Computed values

## Li3BiSiO5 [Pna21]
r²SCAN results
net spin moment: 0.00 μ_B/atom

## K<sub>4</sub>SiO<sub>4</sub> [P2<sub>1</sub>/c, no. 14]
r2SCAN+rVV10 results
net spin moment: 0.00 μ_B/atom

## zavaritskite (BiOF)
r²SCAN results
net spin moment: 0.00 μ_B/atom

## Y<sub>2</sub>Au<sub>3</sub>Cd<sub>3</sub> [R3m, no. 160]
r²SCAN results
net spin moment: 0.00 μ_B/atom

## tetradymite-type Sb<sub>2</sub>Te<sub>2</sub>Se
HSE06+D3 results
net spin moment: 0.00 μ_B/atom

## Cu<sub>2</sub>InGaO<sub>4</sub> [P-3m1, no. 164]
HSE results
net spin moment: 0.00 μ_B/atom

## TlGaF<sub>6</sub> [R-3, no. 148]
r2SCAN+rVV10 results
net spin moment: 0.00 μ_B/atom

## BiSc<sub>2</sub>I<sub>2</sub> [R-3m, no. 166]
r2SCAN+D4 results
net spin moment: 0.00 μ_B/atom

## La<sub>3</sub>Cu<sub>4</sub>Ga<sub>4</sub> [Immm, no. 71]
r²SCAN results
net spin moment: 0.00 μ_B/atom

## CuAl<sub>5</sub> [P4/mmm, no. 123]
r2SCAN+rVV10 results
net spin moment: 0.00 μ_B/atom

## CaMg<sub>2</sub>Si<sub>2</sub> [P4/mmm, no. 123]
r²SCAN results
net spin moment: 0.00 μ_B/atom

## Ti6N [P-31m]
r²SCAN results
net spin moment: 0.00 μ_B/atom

## Cu<sub>6</sub>ZnGe [P-6m2, no. 187]
GGA-PBEsol results
net spin moment: 0.00 μ_B/atom

## Ca<sub>4</sub>Se<sub>3</sub> [R-3m, no. 166]
r²SCAN results
net spin moment: 0.00 μ_B/atom

## BaCaLaBiO<sub>6</sub> [P4<sub>2</sub>/nnm, no. 134]
r2SCANh results
net spin moment: 0.00 μ_B/atom

## Rb<sub>3</sub>KCdCl<sub>6</sub> [R-3c, no. 167]
r2SCAN+rVV10 results
net spin moment: 0.00 μ_B/atom